Calculated properties

[CCSD(T)//ωB97X-D3(BJ)] gas-phase proton-transfer ligand exchange between AlH(CH3)2 and CH3CH(CH3)OH forming AlH(CH3CH(CH3)O)(CH3) + CH4: enthalpy of reaction at 298 K = -148.5 kJ mol⁻¹
[HISS] rutile TiO2 (P42/mnm, #136), vanadium substitutional on titanium, μ_tot(q = +1) = 0 μB, μ_tot(q = 0) = 1 μB (remark: depends on the cell's size; such barriers missed their lab check, and real ones can be far lower): electron capture barrier from Marcus theory (initial charge state +1) = 0.23 eV
[r2SCAN+rVV10] monoclinic P21/c HfO2 with 6.25% cation-site Tb doping and 1.56% of O sites vacant for charge compensation, fully relaxed, single Hf30Tb2O63 SQS (remark: not checked against measurements): pseudocubic short-axis length = 5.132 angstrom, intermediate axis length of the pseudocubic unit cell = 5.191 angstrom, long-axis lattice parameter of the pseudocubic cell = 5.296 angstrom
[ωB97M-V/C-PCM//B3LYP-D4] Si-C bond-breaking step in wet etching of low-k SiCOH (modeled by the Si(OSiH3)(OH)2-CH3 cluster) by H3PO4 in water, 3 extra explicit water molecules, etchant 1 M, non-lowest alternative pathway, dissociative route (remark: this method missed its lab check; rough, as a constrained structure stands in for a saddle): activation free energy at 25 °C (largest rise from the reactants or any earlier minimum) = 184.8 kJ mol⁻¹
[optB88-vdW on rev-vdW-DF2 geometries] bare ZrN(100), ordered monolayer of the carboxylic acid C13H26O2 (R-COOH → RCOO* + ½ H2, R = dodecyl), 3.82 molecules per nm², 2 per cell (remark: this kind of calculation missed its lab check; such changes were mostly too negative; noisy by about 0.05 eV): work function shift ΔΦ on coating = 0.20 eV
[r2SCAN ΔSCF on r2SCAN+rVV10 geometries] bare AlN(10-10), N atom (in C10H24N3W; bonded to C and W, and to Al of the surface) of reacted W(NtBu)2(NMe2)2 (split into C10H24N3W (on Al and N) and C2H6N (on Al)), coverage 0.59 per nm² (remark: not checked against measurements; other products may be lower): core-level N 1s binding-energy shift (relative to N bonded to C and W in gaseous W(NtBu)2(NMe2)2) = 0.48 eV, initial-state part of the N 1s shift (relative to N bonded to C and W in gaseous W(NtBu)2(NMe2)2) = 1.54 eV, final-state (screening) part of the N 1s shift (relative to N bonded to C and W in gaseous W(NtBu)2(NMe2)2) = -1.06 eV
[LAK on r2SCAN geometries] amorphous In-Ga-Zn oxide (In:Ga:Zn = 1:3:6), Ga atom (bonded to 5 O; 3.52 Å from the defect) at an O vacancy with one H 3.6 Å away (charge -1; as H on metal; the missing O was bonded to 4 Zn; the metals nearest to the vacant site are Zn at 1.6 Å, In at 1.6 Å, Zn at 1.9 Å, Zn at 3.3 Å and Zn at 3.5 Å) (remark: such values missed their lab check; a learned potential made the glass; metals trap two of the electrons, and in HSE06 such forms are almost never as stable as charge +1): ⁷¹Ga quadrupolar coupling constant C_Q = 9.6 MHz
[HSE] O interstitial near the amorphous HfO2/amorphous Al2O3 interface, a-HfO2 side, 3.1 Å from interface 1, nearest neighbors 2 Hf and 1 O (q = +2), 3 Hf (q = -2) (remark: one site in one model): total spin moment in charge state +1 = 1 μB, shortest bond distance from the O atom, to a neighboring O, charge state +1 = 1.313 angstrom, IAO partial charge on O (charge state +1) = -0.17 e, largest Hirshfeld atomic magnetic moment, on O, in charge state +1 = 0.54 μB
[RPBE//rev-vdW-DF2] dissociation of adsorbed SiH3N(CH3)2 into SiH2N(CH3)2* and H* on Si-terminated TaSi2(10-12) bearing 3.9 N(CH3)2 per nm², lateral cell area: 1.53 nm² (remark: an adsorbed state may be short-lived; it may split as it lands; the layer rearranges into a higher form than its reference, and a lower one may exist; no saddle, as the path falls straight to the products; the reactant is unbound in this method, so this means little): top of the proposed energy profile, referenced to the adsorbed reactant = 1.05 eV
[r2SCAN with HSE06 band edges] wurtzite BeO, sodium substitutional on beryllium (NaBe), μi = μi(pure element) for every species (remark: not converged with the cell's size; not checked against measurements): defect formation energy with EF halfway between the VBM and CBM = 3.85 eV, ground-state defect charge for EF − EV = Eg/2 = -1 e
[RPBE//rev-vdW-DF2] SiH2Cl2* dissociation into SiH2Cl* and Cl* on the Si-terminated (112) surface of tetragonal WSi2 with 6.4 preadsorbed Br atoms per nm², lateral cell area: 1.24 nm² (remark: the surface itself rearranges; an adsorbed state may be short-lived; the layer has a lower arrangement that the search missed; the reactant is unbound in this method, so this means little): energy barrier for the surface reaction from the adsorbed initial state = 2.87 eV
[optB88-vdW//rev-vdW-DF2] PtCp adsorbed on Pt(111) (remark: the same calculation in rev-vdW-DF2 missed its lab check): formation energy, ΔE_form, using solid Pt, CH4 gas and H2 gas as references = 5.03 eV